We ran PBE+D3(BJ) on SnGeS₄ in Cmmm, orthorhombic (remark: doubtful: it includes the strain energy of another functional's geometry) and found that its formation energy from the elements is -0.23 eV atom⁻¹. We ran PBE on GaScO₃ in I4/mcm, tetragonal and found that its formation energy from the elements is -1.94 eV atom⁻¹.